DFT (PBEsol) run on SnMg (Pmmn), (100) surface, 10.6 Å slab finished: electron work function = 3.83 eV
DFT (PBE) run on EuGe2-type CaSi2 (P-3m1), (11-20) surface, 9.7 Å film finished: electron work function = 3.95 eV
DFT (PBE) run on Hf5C2N3 (R-3m), (100) surface, 11.2 Å film finished: electron work function = 4.74 eV
DFT (PBE) run on CrTiO₄ (Cmmm), (010) surface, 9.7 Å slab finished: electron work function = 5.86 eV
DFT-LDA run on ZrSnSe2S2 (P2/m), sheet, 3 layers (remark: doubtful) finished: electron work function = 6.22 eV
RPBE run on Ni₃Hf (P6₃/mmc), (0001) surface, 12.9 Å slab finished: electron work function = 4.52 eV
DFT (PBEsol) run on CoSc₃C₄ (Immm), (100) surface, 3.4 Å slab finished: electron work function = 3.17 eV
DFT (PBE) run on ZrN, (10-10) film, with a thickness of about 8 Å finished: electron work function = 3.26 eV